DFT results

According to HISS + transition-state theory with a kT/h prefactor, the oxygen vacancy near the interface between nitrided SiO2 and the polar faces of 4H-SiC (0.4 Å into the amorphous SiO2 from interface 1, the Si face, (0001), of 4H-SiC against nitrided SiO2, total charge 0, reaction: Si-Si + HCl → Si-Cl + H-Si) (remark: one path at one site in one model; may include a change elsewhere in the stack; not checked against measurements) has a log10 of the zero-point-corrected forward rate per second (at 125 °C) of 2.4, a log10 of the zero-point-corrected forward rate per second (at 400 °C) of 6.9, a log10 of the zero-point-corrected reverse rate per second (at 125 °C) of -12.1 and a log10 of the zero-point-corrected reverse rate per second (at 400 °C) of -1.6.
According to rev-vdW-DF2, a single Pd adatom on Ge(100)-(2×1), with one H on each dimer atom (remark: the same calculation in r2SCAN+rVV10 missed its lab check on barriers; the adatom is metastable, as it's lower once it enters or rearranges the surface; it may sink or react before it hops) has a hopping diffusion barrier in the easiest direction of 0.510 eV and a hopping diffusion barrier in the second easiest direction of 0.776 eV.